## LaMn<sub>2</sub>CmO<sub>6</sub> (Pmc2<sub>1</sub>)
r2SCAN+U results
electrons per atom (filled shells, La 5d): 1.2
band centre from the valence band top (filled shells, La 5d): -4.14 eV
electrons per atom (filled shells, La 4f): 0.2
band centre from the valence band top (filled shells, La 4f): -3.14 eV
electrons per atom (filled shells, Mn 3d): 4.9
band centre from the valence band top (filled shells, Mn 3d): -4.21 eV